Simulation summary

NiWO4 (nickel tungsten oxide) (P2/c), (001) face, film 4.9 angstroms in thickness / r2SCAN (remark: doubtful: it includes the strain energy of another functional's geometry) / surface energy 1.25 J/m2
C38-type manganese aluminum germanide(100) surface, film 9.6 angstroms in thickness / rVV10 / work function 4.65 eV
Ge3Si3N8 (R-3m), neutral vacant silicon site, vs. pure elements, 28 atoms/cell / PBE+D3(BJ) (remark: doubtful: it includes the strain energy of another functional's geometry) / defect formation energy 9.85 eV
GaAs (I-4m2), Zn substituting for Ga, under -3% of biaxial strain in the (001) plane, 1 in 16 / LDA / computed widest gap near the Fermi level 0.289 eV / computed gap between filled and empty levels 0.000 eV; vs expt.: undoped GaAs (F-43m): band gap = 1.43 eV (bulk)
InSe (indium(II) selenide), lead atom occupying an indium lattice site in a sheet, substitution level 1/18 / PBE / lattice constant a 4.095 Å / height between the outermost atoms 5.528 Å / mean distance from the doped site to its 4 nearest neighbours 2.896 Å / change in area per atom 1.190 %
diamond cubic elemental silicon(111) surface (Fd-3m), hydrogen-terminated film, 12.6 Å thick / HSE06 / electron affinity 3.53 eV
α-PbO2-type tin(IV) oxide(001) surface, film 7.9 angstroms in thickness / PBE / surface energy 1.36 J/m2
VNbO4(100) surface (P-421m), film 7.0 angstroms in thickness / PBEsol / net moment 0.22 μB/atom